Computed values

A surface Ir atom (bonded to H and 9 Ir, and to Si of the adsorbate; 0.1 Å above the adsorbate-free surface's top heavy atom; one of 2 alike) beside reacted SiH2(NEt2)2 (split into C8H20N2Si (on Ir) and 2 × H (on Ir)) on uncovered (111) face of iridium (adsorbate coverage of 0.63 per nm²) was studied in r2SCAN ΔSCF on r2SCAN+rVV10 geometries (remark: its lab check passed, but had no case like this; other products may be lower), where its core-level Ir 4f7/2 binding energy (from the Fermi level, calibrated to one measured line) equals 60.51 eV, its core-level Ir 4f7/2 binding-energy shift (relative to the substrate's own line) equals -0.30 eV, its initial-state part of the Ir 4f7/2 shift (relative to the substrate's own line) equals -0.51 eV and its final-state (screening) part of the Ir 4f7/2 shift (relative to the substrate's own line) equals 0.21 eV.